Computed values

crystal	space group	theory	near-Fermi-level density of states (DOS, window half-width ≈ 0.2 eV) [states/eV per atom]
RbLiHgF6	P312	M11-L	1.123